{"compound": "ordered Ta0.5Nb0.5As0.25P0.75", "space_group": "Cm", "method": "r²SCAN", "mixing energy relative to Nb4AsP3 and Ta4AsP3 in the Cm structure [meV/atom]": -0.887}